Task: estimate the DFT-HSE06 result for an Ag-for-Al substitution (Ag_Al) in Al₂MgO₄ spinel in Fd-3m (remark: this charge state isn't settled).
Answer: nearest-neighbour Ag–O distance, charge state -1 2.12 Å, Ag displacement from the ideal lattice site, charge state -1 0.00 Å, nearest-neighbour Ag–O distance, charge state -2 2.29 Å and Ag displacement from the ideal lattice site, charge state -2 0.05 Å

Q: What does DD-RSH-CAM give for interstitial Ag (Agᵢ) in rhombohedral perovskite AlLaO₃?
A: The nearest-neighbour Ag–O distance, charge state +3 is 1.93 Å, the nearest-neighbour Ag–O distance, charge state +2 is 2.04 Å and the nearest-neighbour Ag–O distance, charge state +1 is 2.14 Å.